PBEsol on rescaled r2SCAN geometries predicts that one additional B atom incorporated in an amorphous TiN matrix (averaged over supercells, no ZPE correction) (remark: not checked against measurements; the glass itself settled at a site, which makes this unsure; a most stable site has a host atom moved to another place, and a lower one may have been missed; an unconverged hop may be higher; for H in metallic glasses such barriers are mostly above the measured ones; a learned potential made the glass) has a diffusion energy barrier of 2.46 eV.
r²SCAN predicts that one additional S atom incorporated in an amorphous Ti35Al15N50 matrix (in one cell, at the highest saddle of the easiest endless path, with nearby atoms Ti 2.33, Ti 2.41, Ti 2.43, Ti 2.60, N 2.61, N 2.66, Ti 2.96 Å away, without zero-point energy) (remark: not checked against measurements; a site's energy may be too low, if the glass itself settled; the glass itself settled at a saddle, which makes this unsure; a most stable site has a host atom moved to another place, and a lower one may have been missed; for H in metallic glasses such barriers are mostly above the measured ones; a learned potential made the glass) has a diffusion energy barrier of 4.90 eV.
r²SCAN predicts that an extra O atom in amorphous Ru80P20 (in one cell, at the highest saddle of the easiest endless path, with nearby atoms Ru 1.95, Ru 2.00, Ru 2.03, Ru 2.06 Å away, without zero-point energy) (remark: not checked against measurements; a most stable site has a host atom moved to another place, and a lower one may have been missed; for H in metallic glasses such barriers are mostly above the measured ones; a learned potential made the glass) has a diffusion energy barrier of 1.58 eV.
r²SCAN predicts that one additional Cl atom incorporated in an amorphous Mo2C matrix (in one cell, at the highest saddle of the easiest endless path, with nearby atoms Mo 2.22, Mo 2.29, Mo 2.29, Mo 2.48, Mo 2.62 Å away, without zero-point energy) (remark: not checked against measurements; a site's energy may be too low, if the glass itself settled; a most stable site has a host atom moved to another place, and a lower one may have been missed; an unconverged hop may be higher; for H in metallic glasses such barriers are mostly above the measured ones; a learned potential made the glass) has a diffusion energy barrier of 4.52 eV.
r²SCAN gives an extra He atom in amorphous Ti37Al27C36 (in one cell, at the highest saddle of the easiest endless path, with nearby atoms Al 2.14, Al 2.15, Al 2.20, C 2.24, C 2.35, Ti 2.51, Ti 2.53, Ti 2.95, Ti 3.17, Ti 3.20 Å away, without zero-point energy) (remark: not checked against measurements; a site's energy may be too low, if the glass itself settled; a cell of the glass isn't fully settled; the settled glass's own saddles weren't calculated, which makes the barrier unsure; a most stable site has a host atom moved to another place, and a lower one may have been missed; for H in metallic glasses such barriers are mostly above the measured ones; a learned potential made the glass) a diffusion energy barrier of 1.31 eV.
RPBE on rescaled r2SCAN geometries predicts that one additional Cl atom incorporated in an amorphous Ti37Al27C36 matrix (in one cell, at the highest saddle of the easiest endless path, with nearby atoms Al 2.22, Al 2.26, Ti 2.35, Al 2.54 Å away, without zero-point energy) (remark: not checked against measurements; the glass itself settled at a site, which makes this unsure; a most stable site has a host atom moved to another place, and a lower one may have been missed; for H in metallic glasses such barriers are mostly above the measured ones; a learned potential made the glass) has a diffusion energy barrier of 2.92 eV.
RPBE on rescaled r2SCAN geometries predicts that one additional N atom incorporated in an amorphous W4N matrix (single amorphous cell, rate-limiting saddle of the minimum-barrier percolation path, nearby W at 1.91, 1.96, 2.03 and 2.17 Å, without ZPE correction) (remark: not checked against measurements; the glass itself settled at a site, which makes this unsure; the glass itself settled at a saddle, which makes this unsure; exchange with the host's own atoms wasn't searched, and may be easier; for H in metallic glasses such barriers are mostly above the measured ones; a learned potential made the glass) has a diffusion energy barrier of 2.19 eV.
RPBE on rescaled r2SCAN geometries predicts that one additional Cl atom incorporated in an amorphous Ru80P20 matrix (averaged over supercells, no ZPE correction) (remark: not checked against measurements; a most stable site has a host atom moved to another place, and a lower one may have been missed; a site's energy may be too low, if the glass itself settled; for H in metallic glasses such barriers are mostly above the measured ones; a learned potential made the glass) has a diffusion energy barrier of 2.25 eV.
RPBE on rescaled r2SCAN geometries gives an extra B atom in amorphous Al60Ti40 (in one cell, at the highest saddle of the easiest endless path, with nearby atoms Al 2.13, Al 2.18, Ti 2.23, Ti 2.46, Ti 2.55, Ti 2.58 Å away, without zero-point energy) (remark: not checked against measurements; a site's energy may be too low, if the glass itself settled; a most stable site has a host atom moved to another place, and a lower one may have been missed; a learned potential made the glass) a diffusion energy barrier of 2.02 eV.
r²SCAN gives one additional C atom incorporated in an amorphous WN matrix (single cell, highest barrier point of the minimum-energy percolating path, neighbor list N 1.81, W 2.02, 2.06, 2.08, 2.14, 2.28 Å, no zero-point correction) (remark: not checked against measurements; a most stable site has a host atom moved to another place, and a lower one may have been missed; an unconverged hop may be higher; for H in metallic glasses such barriers are mostly above the measured ones; a learned potential made the glass) a diffusion energy barrier of 3.51 eV.
r²SCAN gives one additional S atom incorporated in an amorphous Ti35Si22N43 matrix (in one cell, at the highest saddle of the easiest endless path, with nearby atoms Ti 2.29, Ti 2.30, Si 2.39, Ti 2.46, Si 2.59 Å away, without zero-point energy) (remark: not checked against measurements; a site's energy may be too low, if the glass itself settled; for H in metallic glasses such barriers are mostly above the measured ones; a learned potential made the glass) a diffusion energy barrier of 3.90 eV.
PBEsol on rescaled r2SCAN geometries gives an extra N atom in amorphous W64B20N16 (in one cell, at the highest saddle of the easiest endless path, with nearby atoms B 1.41, W 2.02, W 2.06 Å away, without zero-point energy) (remark: not checked against measurements; a site's energy may be too low, if the glass itself settled; a most stable site has a host atom moved to another place, and a lower one may have been missed; exchange with the host's own atoms wasn't searched, and may be easier; for H in metallic glasses such barriers are mostly above the measured ones; a learned potential made the glass) a diffusion energy barrier of 2.96 eV.
r²SCAN gives one additional Br atom incorporated in an amorphous TaN matrix (in one cell, at the highest saddle of the easiest endless path, with nearby atoms Ta 2.48, N 2.55, Ta 2.56, Ta 2.68, Ta 2.77, Ta 2.79, Ta 2.79, Ta 3.07 Å away, without zero-point energy) (remark: not checked against measurements; a cell of the glass isn't fully settled; the settled glass's own saddles weren't calculated, which makes the barrier unsure; a most stable site has a host atom moved to another place, and a lower one may have been missed; for H in metallic glasses such barriers are mostly above the measured ones; a learned potential made the glass) a diffusion energy barrier of 4.18 eV.